strained cells' levels (r2SCAN, without spin-orbit coupling) gives INSeSnTh (space group Pmmn, No. 59) (temperature: 600, bands: hse06, carriers: holes, doping: 19) a holes' deformation potential of 2.7 eV.
r2SCAN0 predicts that Rb2Ge4O9 (space group P63/m) has a calculated least direct gap of 6.30 eV, a density of 4.79 g/cm³ and an energy above competing phases of 9 meV/atom.
r²SCAN gives the (001) face of B2CaO4 (space group Pbcn, No. 60) a surface energy of 0.44 J/m2.
r2SCAN+U predicts that Cr12Cs5Ni8O48Tl3 (space group R3, No. 146) has a volume of 14.7 Å³/atom.
Boltzmann equation in r2SCAN predicts that Al2BeGeN4 (space group I-42m, No. 121) (temperature: 300) has a mean lattice thermal conductivity at 300 K by the Boltzmann equation in r2SCAN of 86.71 W/(m K), a lattice thermal conductivity in r2SCAN at 300 K in the worst direction of 85.0 W/(m K), a ratio of the best direction's lattice thermal conductivity to the worst's at 300 K by the Boltzmann equation in r2SCAN of 1.02, a mean width of the phonons, as a share of their frequency, at 300 K by the Boltzmann equation in r2SCAN of 0.25 % and a share of the lattice thermal conductivity that is tunnelling between modes at 300 K by the Boltzmann equation in r2SCAN of 0.29 %.
r²SCAN predicts that the (111) surface of Sr3Ta2O8 (space group C2/c) has a surface energy of 0.66 J/m2.
phonons alone in r2SCAN, at 300 K predicts that AsMo (space group P-6m2, No. 187) (spin-orbit: if heavy) has a phonon-limited resistivity at 300 K of 14.51 μΩ cm and a mean free path of electrons at 300 K in r2SCAN, with any correction for spin-orbit coupling of 9.3 nm.
r²SCAN predicts that AgAuGeSe3 (space group Cc, No. 9) has a bulk modulus of 20 GPa.
r²SCAN predicts that Fe7O12 (space group Im-3, No. 204) has a density of 4.94 g/cm³, an energy above competing phases of 116 meV/atom and a cohesive energy of 4.96 eV/atom.
Boltzmann equation in r2SCAN predicts that Ge2SiO6 (space group P42/mnm) (temperature: 300) has a mean lattice thermal conductivity in r2SCAN at 300 K of 36.4 W/(m K), a lattice thermal conductivity in its worst direction at 300 K by the Boltzmann equation in r2SCAN of 33.45 W/(m K), a ratio of the best direction's lattice thermal conductivity to the worst's at 300 K by the Boltzmann equation in r2SCAN of 1.27, a mean width of the phonons, as a share of their frequency, at 300 K by the Boltzmann equation in r2SCAN of 0.74 % and a share of the lattice thermal conductivity that is tunnelling between modes at 300 K by the Boltzmann equation in r2SCAN of 1.36 %.
HSE06 gives CdInPS (space group P3m1, No. 156) an energy of formation of -0.54 eV/atom.
r²SCAN predicts that AgCdLiS2Se2Sn (space group C2, No. 5) has a bulk modulus of 43 GPa.
r2SCAN+rVV10 gives the (011) face of AsGa2GeSb (space group Imm2, No. 44) (remark: may be polar) a surface energy of 0.96 J/m2.
PBEsol predicts that AlGaGeNi3 (space group P-6m2, No. 187) has a net moment of 0.00 μB/atom.
r2SCAN+U gives GeO14W6 (space group P3, No. 143) a density of 10.36 g/cm³.
derived from AMSET without the carriers' screening of phonons (r2SCAN's bands fitted to HSE06's, with spin-orbit coupling), and from the phonons' Boltzmann equation (r2SCAN) gives ordered Cd0.5Zn0.5Sb (space group Pca21, No. 29) a peak figure of merit with holes at 600 K for the lattice scaled from 300 K of 1.31.